Task: estimate the MACE-MPA-0+D3(BJ) (machine-learned potential) result for Na$_2$SeCl$_2$Br$_4$ [I4/m].
Answer: lowest zone-centre optic mode frequency (negative when imaginary) -58.28 cm⁻¹